Simulation summary

[rVV10] C2H6Se6 [#14]: mean atomic volume = 18 Å³/atom
[PBEsol] CdZnGeO4 [#10]: heat of formation = -1.5 eV atom⁻¹
[r²SCAN] GdMn2Si2 [#139]: net spin moment = 2.4 Bohr magnetons per atom; vs observed: saturation moment per atom = 0.874 μB (ThCr2Si2 type, powder, 4.2 K, at 20 kOe, Faraday method)
[AM05] PbCdSe2 [#26] (remark: doubtful: it includes the strain energy of another functional's geometry): heat of formation = -0.4 eV atom⁻¹
[r²SCAN] zinc cyanamide [#194]: heat of formation = -0.1 eV atom⁻¹
[TM] InB4N3P2 [R3m]: near-Fermi-level density of states (DOS, window half-width ≈ 0.2 eV) = 0.083 states/eV per atom
[GLLB-SC] AlGaTeSSe [#7], [100]–[010] shear strain: +2.25%: hole effective mass mh* harmonically averaged over directions = 0.567 m_e
[EAM (force field)] Ta5Ni [C2/m]: ΘD (elastic) = 239.8 K
[r²SCAN] B2SbAs [#8], ordered Cm structure with 50% unlike-atom pairs: energy per atom referenced to the Cm-ordered phase with 44% unlike pairs = -5.623 meV atom⁻¹
[SevenNet-0 (machine-learned potential)] LaHfSbO6 [P312]: Voigt–Reuss–Hill shear modulus = 50.78 GPa, VRH Young's modulus = 134.3 GPa, elastic constant C11 = 231.8 GPa, elastic constant C12 = 117.0 GPa, elastic constant C13 = 86.52 GPa, elastic constant C33 = 141.2 GPa
[HSE06] Au7Cu [#65] (remark: doubtful: it relaxed to a cell whose proportions differ from the given one's by over 8%): near-Fermi-level density of states (DOS, window half-width ≈ 0.2 eV) = 0.213 states/eV per atom
[r²SCAN] SrMgPt2Si2 [#164]: lattice parameter along the a axis = 4.237 Å, cell length c = 7.421 Å, mass density = 8.037 g/cm3, mean NN distance = 2.656 Å